Computed values

## H_i defect in amorphous In-Ga oxide, cation ratio In:Ga = 1:1, 180-atom sample no. 7, Fermi level at the conduction band minimum, against ½H2
DD-PBE0 results
remark: a learned potential made the glass; the activation energy is too high, to judge by measurements
E_form,min + E_mig (long-range), charge +1: 0.77 eV